formula & symmetry & case & theory & result \\
\hline
cubic LaLuO$_3$ (lanthanum lutetium oxide) & Pm$\bar{3}$m, cubic & - & DFT-r2SCAN & volumetric mass density 7.964 g cm⁻³; average nearest-neighbor distance 2.288 Å; cell parameter a 4.226 Å; mean distance between the lutetium site and the 6 closest atoms 2.113 Å \\
IrAl8 & I4/mmm & - & DFT-r2SCAN & volumetric mass density 4.947 g cm⁻³; average nearest-neighbor distance 2.707 Å; cell parameter a 8.360 Å; cell parameter along the c axis 3.919 Å; mean distance between the iridium site and the 12 closest atoms 2.727 Å \\
Ba₂TcS₄ & I4/mmm & - & DFT-r2SCAN & volumetric mass density 4.845 g cm⁻³; average nearest-neighbor distance 2.616 Å; cell parameter a 4.622 Å; cell parameter along the c axis 16.07 Å; d$_{avg}$ (S site to first-shell neighbours) 2.400 Å \\
orthorhombic Mg$_3$YLu$_2$Rh$_2$Au & Amm2, orthorhombic & - & DFT-r2SCAN & volumetric mass density 8.212 g cm⁻³; average nearest-neighbor distance 2.805 Å; cell parameter a 3.998 Å; cell parameter along the b axis 12.69 Å; cell parameter along the c axis 7.290 Å; mean distance between the rhodium site and the 9 closest atoms 2.906 Å \\
TiPd2Ag4 & C2/m & - & DFT-r2SCAN & volumetric mass density 10.05 g cm⁻³; average nearest-neighbor distance 2.716 Å; cell parameter a 9.558 Å; cell parameter along the b axis 3.725 Å; cell parameter along the c axis 6.468 Å; conventional-cell β 96.42 degrees \\
CdMg3O4 & Pmm2 & - & DFT-HSE06 & volumetric mass density 4.024 g cm⁻³; average nearest-neighbor distance 1.998 Å; cell parameter a 3.298 Å; cell parameter along the b axis 6.669 Å; cell parameter along the c axis 4.676 Å; mean distance between the oxygen site and the 4 closest atoms 2.034 Å \\
Pd9NiSn2 & P4/mmm & - & DFT-PBEsol & volumetric mass density 11.57 g cm⁻³; average nearest-neighbor distance 2.731 Å; cell parameter a 3.953 Å; cell parameter along the c axis 11.52 Å; mean distance between the tin site and the 12 closest atoms 2.796 Å \\
Sr4As2ClBr & P-1 & - & DFT-HSE06 & volumetric mass density 4.012 g cm⁻³; average nearest-neighbor distance 3.083 Å; cell parameter a 8.895 Å; cell parameter along the b axis 8.944 Å; cell parameter along the c axis 8.968 Å \\
SrMn7O12 & Im-3 & -1% biaxial strain in the (001) plane & DFT-r2SCAN & volumetric mass density 5.497 g cm⁻³; average nearest-neighbor distance 1.968 Å; minimum distance from Sr to its nearest neighbors 2.642 Å; d$_{max}$ from Sr to its first coordination shell 2.679 Å; lattice strain perpendicular to the (001) planes 0.931 % \\
orthorhombic strontium manganese oxide (Sr$_3$Mn$_2$O$_5$) & Immm, orthorhombic & - & DFT-r2SCAN & volumetric mass density 5.266 g cm⁻³; average nearest-neighbor distance 2.135 Å; cell parameter a 3.572 Å; cell parameter along the b axis 3.900 Å; cell parameter along the c axis 20.49 Å; mean distance between the manganese site and the 4 closest atoms 1.952 Å \\
monoclinic ZnAsP & C2, monoclinic & - & DFT-PBEsol & volumetric mass density 4.795 g cm⁻³; average nearest-neighbor distance 2.366 Å; cell parameter a 8.032 Å; cell parameter along the b axis 5.524 Å; cell parameter along the c axis 5.824 Å; conventional-cell β 113.3 degrees \\
Li3LuAs2 & P-3m1 & - & DFT-r2SCAN & volumetric mass density 5.695 g cm⁻³; average nearest-neighbor distance 2.594 Å; cell parameter a 4.177 Å; cell parameter along the c axis 6.671 Å; mean distance between the lutetium site and the 14 closest atoms 3.166 Å \\
orthorhombic scandium manganese sulfide (ScMnS$_3$) & Pnma, orthorhombic & - & DFT-r2SCAN & volumetric mass density 3.604 g cm⁻³; average nearest-neighbor distance 2.413 Å; cell parameter a 6.639 Å; cell parameter along the b axis 8.999 Å; cell parameter along the c axis 6.048 Å; d$_{avg}$ (S site to first-shell neighbours) 2.520 Å \\
monoclinic Ba$_2$AlSiP & P2$_1$/m, monoclinic & - & DFT-r2SCAN & volumetric mass density 3.670 g cm⁻³; average nearest-neighbor distance 2.669 Å; cell parameter a 7.926 Å; cell parameter along the b axis 4.353 Å; cell parameter along the c axis 9.912 Å; conventional-cell β 107.3 degrees \\
hexagonal Zr$_4$AlSiC$_2$ & P$\bar{6}$m2, hexagonal & - & DFT-r2SCAN & volumetric mass density 5.485 g cm⁻³; average nearest-neighbor distance 2.464 Å; cell parameter a 3.324 Å; cell parameter along the c axis 14.04 Å; mean distance between the aluminum site and the 12 closest atoms 3.182 Å \\
orthorhombic C$_8$O$_4$Se$_2$ & Pca2$_1$, orthorhombic & - & r2SCAN+D3(BJ) & volumetric mass density 2.514 g cm⁻³; average nearest-neighbor distance 1.345 Å; cell parameter a 14.30 Å; cell parameter along the b axis 6.144 Å; cell parameter along the c axis 9.564 Å; mean distance between the selenium site and the 2 closest atoms 1.868 Å \\